DFT results

compound, space group, system, method, result
trigonal Cd₂Zn₄SeTe₅, P3m1, -, PBEsol, c33 90.94 GPa; c44 17.12 GPa; polycrystalline Poisson's ratio ν (Hill average) 0.319; longitudinal wave speed cL in a polycrystal 3.599 km s⁻¹; isotropic aggregate VS 1.854 km s⁻¹; Debye temperature from elastic constants 201.7 K
Mo3Pt5, P4/mmm, -, r2SCAN, c33 442.4 GPa; c44 118.3 GPa; polycrystalline Poisson's ratio ν (Hill average) 0.301; longitudinal wave speed cL in a polycrystal 5.085 km s⁻¹; isotropic aggregate VS 2.715 km s⁻¹; Debye temperature from elastic constants 364.5 K
tetragonal FeRh₂Al₄, I4/mmm, -, PBEsol, c33 264.4 GPa; c44 108.6 GPa; polycrystalline Poisson's ratio ν (Hill average) 0.266; longitudinal wave speed cL in a polycrystal 6.891 km s⁻¹; isotropic aggregate VS 3.889 km s⁻¹; Debye temperature from elastic constants 533.8 K
tetragonal CoIrNi₄Zn₂C₂, I4/mmm, -, r2SCAN, c33 501.6 GPa; c44 73.09 GPa; polycrystalline Poisson's ratio ν (Hill average) 0.329; longitudinal wave speed cL in a polycrystal 5.950 km s⁻¹; isotropic aggregate VS 3.002 km s⁻¹; Debye temperature from elastic constants 452.8 K
tetragonal BeZn₃Te₄, I-42m, -, r2SCAN, c33 78.27 GPa; c44 38.16 GPa; polycrystalline Poisson's ratio ν (Hill average) 0.264; longitudinal wave speed cL in a polycrystal 4.059 km s⁻¹; isotropic aggregate VS 2.298 km s⁻¹; Debye temperature from elastic constants 254.3 K
trigonal CoCu₃Al₆, P3m1, -, PBEsol, c33 294.6 GPa; c44 82.59 GPa; polycrystalline Poisson's ratio ν (Hill average) 0.223; longitudinal wave speed cL in a polycrystal 7.008 km s⁻¹; isotropic aggregate VS 4.183 km s⁻¹; Debye temperature from elastic constants 570.2 K
hexagonal YOs₃B₂, P6/mmm, -, PBEsol, c33 458.1 GPa; c44 159.4 GPa; polycrystalline Poisson's ratio ν (Hill average) 0.291; longitudinal wave speed cL in a polycrystal 5.630 km s⁻¹; isotropic aggregate VS 3.058 km s⁻¹; Debye temperature from elastic constants 430.5 K
PdPtAuZn, I4/mmm, -, r2SCAN, c33 202.6 GPa; c44 77.79 GPa; polycrystalline Poisson's ratio ν (Hill average) 0.385; longitudinal wave speed cL in a polycrystal 3.944 km s⁻¹; isotropic aggregate VS 1.708 km s⁻¹; Debye temperature from elastic constants 232.1 K
rhombohedral Pt₂AgIn₄, R-3m, constrained to the Ni₂AgIn₄ lattice, PBEsol, c33 245.2 GPa; c44 50.36 GPa; polycrystalline Poisson's ratio ν (Hill average) 0.452
rhombohedral Ca₄Se₃, R-3m, -, r2SCAN, c33 78.66 GPa; c44 21.62 GPa; polycrystalline Poisson's ratio ν (Hill average) 0.245; longitudinal wave speed cL in a polycrystal 4.750 km s⁻¹; isotropic aggregate VS 2.760 km s⁻¹; Debye temperature from elastic constants 296.8 K
rhombohedral As₂SeTe₂, R-3m, constrained to the Sc₂SeTe₂ lattice, optB88-vdW, c33 32.46 GPa; c44 12.71 GPa; polycrystalline Poisson's ratio ν (Hill average) 0.252
tetragonal BeCN₂, I-42d, -, PBEsol, c33 432.1 GPa; c44 45.44 GPa; polycrystalline Poisson's ratio ν (Hill average) 0.291; longitudinal wave speed cL in a polycrystal 9.027 km s⁻¹; isotropic aggregate VS 4.903 km s⁻¹; Debye temperature from elastic constants 773.2 K
tetragonal ScPt₅Sb, P4/mmm, -, PBEsol, c33 263.4 GPa; c44 90.17 GPa; polycrystalline Poisson's ratio ν (Hill average) 0.329; longitudinal wave speed cL in a polycrystal 4.356 km s⁻¹; isotropic aggregate VS 2.200 km s⁻¹; Debye temperature from elastic constants 285.7 K
tetragonal Rb₂AgAuH₆, I4/mmm, -, r2SCAN, c33 31.25 GPa; c44 12.75 GPa; polycrystalline Poisson's ratio ν (Hill average) 0.219; longitudinal wave speed cL in a polycrystal 2.515 km s⁻¹; isotropic aggregate VS 1.509 km s⁻¹; Debye temperature from elastic constants 196.8 K
MoPd7, P-6m2, -, r2SCAN, c33 346.0 GPa; c44 45.82 GPa; polycrystalline Poisson's ratio ν (Hill average) 0.362; longitudinal wave speed cL in a polycrystal 4.964 km s⁻¹; isotropic aggregate VS 2.309 km s⁻¹; Debye temperature from elastic constants 314.8 K
SrPdP, P63/mmc, -, PBEsol, c33 106.2 GPa; c44 33.49 GPa; polycrystalline Poisson's ratio ν (Hill average) 0.308; longitudinal wave speed cL in a polycrystal 4.771 km s⁻¹; isotropic aggregate VS 2.515 km s⁻¹; Debye temperature from elastic constants 301.3 K
tetragonal BaLiSeF, P4/nmm, -, WC, c33 53.91 GPa; c44 32.84 GPa; polycrystalline Poisson's ratio ν (Hill average) 0.253; longitudinal wave speed cL in a polycrystal 4.080 km s⁻¹; isotropic aggregate VS 2.346 km s⁻¹; Debye temperature from elastic constants 280.6 K
delafossite silver aluminium oxide, R-3m, -, PBEsol, c33 498.9 GPa; c44 19.97 GPa; polycrystalline Poisson's ratio ν (Hill average) 0.334
hexagonal Pd₅Cu, P-6m2, -, r2SCAN, c33 279.9 GPa; c44 30.25 GPa; polycrystalline Poisson's ratio ν (Hill average) 0.393; longitudinal wave speed cL in a polycrystal 4.537 km s⁻¹; isotropic aggregate VS 1.905 km s⁻¹; Debye temperature from elastic constants 263.2 K
tetragonal gallium orthovanadate (GaVO₄), I4₁/a, -, PBEsol, c33 18.39 GPa; c44 29.14 GPa; polycrystalline Poisson's ratio ν (Hill average) 0.270; longitudinal wave speed cL in a polycrystal 4.410 km s⁻¹; isotropic aggregate VS 2.474 km s⁻¹; Debye temperature from elastic constants 357.7 K
tetragonal Ta₅W₄Co, P4/mmm, -, PBEsol, c33 408.3 GPa; c44 67.82 GPa; polycrystalline Poisson's ratio ν (Hill average) 0.354; longitudinal wave speed cL in a polycrystal 4.580 km s⁻¹; isotropic aggregate VS 2.178 km s⁻¹; Debye temperature from elastic constants 289.3 K
Mg2CuInS4, I-42m, -, r2SCAN, c33 84.20 GPa; c44 33.58 GPa; polycrystalline Poisson's ratio ν (Hill average) 0.343; longitudinal wave speed cL in a polycrystal 5.367 km s⁻¹; isotropic aggregate VS 2.624 km s⁻¹; Debye temperature from elastic constants 313.7 K
tetragonal Nb₂Ir₂GaBi, I-42d, -, HSE06, c33 271.0 GPa; c44 81.07 GPa; polycrystalline Poisson's ratio ν (Hill average) 0.322; longitudinal wave speed cL in a polycrystal 4.840 km s⁻¹; isotropic aggregate VS 2.482 km s⁻¹; Debye temperature from elastic constants 308.7 K
trigonal ZrTiC₂, P-3m1, -, HSE06, c33 491.0 GPa; c44 183.9 GPa; polycrystalline Poisson's ratio ν (Hill average) 0.208; longitudinal wave speed cL in a polycrystal 9.145 km s⁻¹; isotropic aggregate VS 5.553 km s⁻¹; Debye temperature from elastic constants 810.4 K
LaHgPb, P63mc, -, PBEsol, c33 68.75 GPa; c44 30.97 GPa; polycrystalline Poisson's ratio ν (Hill average) 0.325; longitudinal wave speed cL in a polycrystal 2.777 km s⁻¹; isotropic aggregate VS 1.415 km s⁻¹; Debye temperature from elastic constants 155.7 K
tetragonal Ti₅Cu₃, P4/mmm, -, r2SCAN, c33 162.6 GPa; c44 82.40 GPa; polycrystalline Poisson's ratio ν (Hill average) 0.335; longitudinal wave speed cL in a polycrystal 5.815 km s⁻¹; isotropic aggregate VS 2.898 km s⁻¹; Debye temperature from elastic constants 392.9 K
rhombohedral KInSe₂, R-3m, constrained to the AgInSe₂ lattice, r2SCAN, c33 108.5 GPa; c44 54.92 GPa; polycrystalline Poisson's ratio ν (Hill average) 0.342; longitudinal wave speed cL in a polycrystal 4.899 km s⁻¹; isotropic aggregate VS 2.400 km s⁻¹; Debye temperature from elastic constants 284.0 K
Sr4IrAg3, R-3m, -, HSE06, c33 64.14 GPa; c44 16.82 GPa; polycrystalline Poisson's ratio ν (Hill average) 0.296; longitudinal wave speed cL in a polycrystal 2.942 km s⁻¹; isotropic aggregate VS 1.584 km s⁻¹; Debye temperature from elastic constants 172.3 K
hexagonal Hf₃Ti₃CoSeS, P-6, -, HSE06, c33 265.1 GPa; c44 111.0 GPa; polycrystalline Poisson's ratio ν (Hill average) 0.252; longitudinal wave speed cL in a polycrystal 5.340 km s⁻¹; isotropic aggregate VS 3.077 km s⁻¹; Debye temperature from elastic constants 401.6 K
tetragonal MgCoGa, P4/nmm, -, PBEsol, c33 139.4 GPa; c44 22.87 GPa; polycrystalline Poisson's ratio ν (Hill average) 0.312; longitudinal wave speed cL in a polycrystal 4.852 km s⁻¹; isotropic aggregate VS 2.537 km s⁻¹; Debye temperature from elastic constants 339.1 K
rhombohedral HfZr₇C₄O, R3m, -, r2SCAN, c33 270.5 GPa; c44 59.90 GPa; polycrystalline Poisson's ratio ν (Hill average) 0.270; longitudinal wave speed cL in a polycrystal 6.140 km s⁻¹; isotropic aggregate VS 3.446 km s⁻¹; Debye temperature from elastic constants 456.4 K
trigonal NaLiV₂S₄, P-3m1, constrained to the NaLiTa₂S₄ lattice, PBEsol, c33 113.6 GPa; c44 34.90 GPa; polycrystalline Poisson's ratio ν (Hill average) 0.191; longitudinal wave speed cL in a polycrystal 5.992 km s⁻¹; isotropic aggregate VS 3.702 km s⁻¹; Debye temperature from elastic constants 478.8 K